When AsAt₃ in R-3 (under 3 GPa) is calculated with rVV10 (remark: without LO-TO splitting), the highest Γ-point phonon frequency is 172 cm^-1.
When intermetallic CoNi₃Cu₈ in P-3m1 is calculated with EAM (force field), the incompressibility is 133 GPa.
When lanthanum nickel phosphide (La₂NiP₂) in I4/mmm ((100) biaxial strain, ε∥ = +3%, ε⊥ = 0) is calculated with HSE06 hybrid DFT, the DOS within ~0.2 eV of EF is 0.135 states/eV per atom, the elastic strain energy is 19.84 meV per atom and the average of the two in-plane principal stresses (tension taken as positive) is 4.062 GPa.
We ran rev-vdW-DF2 on HgTlAlSeTe₃ in P1 and found that its E_form is -0.36 eV atom⁻¹.
Experiment gives unstrained AgIn2 (C16, I4/mcm) a band gap of 0 eV (a metal, no gap). We ran HSE06 hybrid DFT on phi-AgIn₂ (biaxially strained by -4.5% in the (110) plane) and found that its calculated VBM–CBM gap is 0.00 eV.
When cesium lead fluoride (Cs₂PbF₆) in P-3m1 (under 3 GPa) is calculated with DFT-LDA, the volume is 16.7 A^3/atom.
We ran HSE06+BSE on silver tantalum chloride (AgTaCl₆) in R-3 (biaxially strained by +1.5% in the (0001) plane) and found that its electron–hole binding energy of the lowest direct excitonic state is 0.895 eV and its lowest bright exciton energy is 2.715 eV.
We ran HSE06+BSE on BaTiAs2O8 in P-3 and found that its electron–hole binding energy of the lowest direct excitonic state is 1.066 eV, its lowest bright exciton energy is 4.138 eV and its n_BSE(589 nm) is 2.054.